* glassy InGaZnO4, In atom (bonded to 5 O at 2.02 to 2.63 Å), undefected host, quenched structure no. 7: r2SCAN with semicore states (remark: such values missed their lab check, which had only other elements; a learned potential made the glass; the sign means little, as η is near 1) C_Q(¹¹⁵In) 49 MHz